Calculated properties

* amorphous Ga-Zn-O with Ga:Zn = 5:1, O atom (bonded to 3 Ga and 1 Zn; 3.03 Å from the defect) at interstitial H (charge -1; as a hydroxyl; nearest metals Ga at 2.4 Å, Ga at 2.6 Å, Zn at 2.7 Å, Ga at 3.0 Å and Ga at 3.2 Å): r2SCAN (remark: such values missed their lab check; a learned potential made the glass; metals trap two of the electrons; includes a lasting rearrangement of the glass) ¹⁷O quadrupole coupling C_Q (eQV_zz/h) -3.46 MHz, η (EFG) 0.77